Formula	Space group	Functional	Remark	Energy of mixing from Ge3Sn3Si2 and C3Sn3Si2 in the Cm structure [meV/atom]
Ge₂CSn₃Si₂	Cm, monoclinic	mBEEF	doubtful: it includes the strain energy of another functional's geometry	59.00
GeC₂Sn₃Si₂	P1, triclinic	PET-MAD-S 1.6 (machine-learned potential)	-	30.22